At the rev-vdW-DF2 level, the surface reaction COOH_ads → CO_ads + OH_ads at the Hf/N-terminated (100) surface of HfN shows a d(C–O) at the transition state for the bond being cleaved of 1.51 Å, a rigid-slab imaginary frequency at the first-order saddle point, given as a positive number of 57 cm^-1, a q_ads(TS), net Bader charge of -0.87 e and a zero-point energy correction to the forward activation energy of -0.05 eV.